Simulation summary

TASK on r2SCAN geometries gives SiGe:V (F-43m, N_V = 3.7×10²⁰ cm⁻³, 1.56% of Ge sites) (ordered alloy phase, periodic dopants in the neutral charge state, undoped r2SCAN lattice vectors, spin-orbit effects omitted) (remark: not checked against measurements) a share of the conduction band edge on V of 15 % and a spin splitting of the conduction band edge (minority minus majority) of -0.038 eV.